Calculated properties

Ti5NbC3N3 [Cm]
functional: MS2
electronic density of states near the Fermi level (within about 0.4 eV): 0.317 states/eV per atom

CoCdO2 [Pmc2_1], spins alternating (100) planes
functional: DFT (PBEsol)
V/N: 13.5 A^3/atom